Task: estimate the PBEsol result for Lu2Ni12P7 (P-6) ((0001) plane strained biaxially by +4.5%, remaining dimensions unchanged).
Answer: average nearest-neighbor distance 2.338 Å, smallest first-neighbour distance of lutetium 2.889 Å and maximum distance from Lu to its first-shell neighbors 3.323 Å

Q: What does PBE+D3(BJ) give for WS2 (P63/mmc) (-2% equibiaxial strain in (0001))?
A: The strain energy per atom is 13.71 meV per atom and the mean in-plane stress (negative in compression) is -6.527 GPa.

Q: What does PBE give for InAlAsSb (Pmm2) (-1% equibiaxial strain in (001))?
A: The maximum distance from Al to its first-shell neighbors is 2.665 Å and the relative change in the (001) interplanar spacing is 1.001 %.

Task: estimate the HSE06@PBE result for In2SeS (Pmn21) (at 4 GPa).
Answer: calculated lowest direct band-gap energy E_dir 1.813 eV

Q: What does GW (G₀W₀@PBE) give for ZrGeO4 (Cmmm)?
A: The calculated electronic band gap is 2.82 eV.

Task: estimate the PBE result for Ga3AlPAs3 (Amm2) (uniaxial ε_[010] = +1.6%, ε_⊥ = 0).
Answer: calculated lowest direct band-gap energy E_dir 0.553 eV

Task: estimate the PBE0 result for InGaAl2P4 (P3m1) ((0001) plane strained biaxially by +3%, remaining dimensions unchanged).
Answer: calculated lowest direct band-gap energy E_dir 2.299 eV

Q: What does PBEsol give for Mn2AlB (Pmn21)?
A: The cell volume per atom is 10.8 Å³ per atom.